Simulation summary

Formula  Space group  Case  Functional  Result
CsKLiBiO3  P21/m  (20-1) surface  DFT-r2SCAN  E$_{surf}$ 0.23 J/m²
IrLa$_6$O$_{12}$  R$\bar{3}$  -  DFT-r2SCAN  computed band gap 1.16 eV
hexagonal Al$_2$BaO$_4$  P6$_3$  -  DFT-r2SCAN  net magnetization 0.00 Bohr magnetons per atom
ISe$_4$SnTl$_3$Zr  P2$_1$  -  r2SCAN+rVV10  modulus of elasticity in shear 9 GPa; modulus of elasticity in tension 24 GPa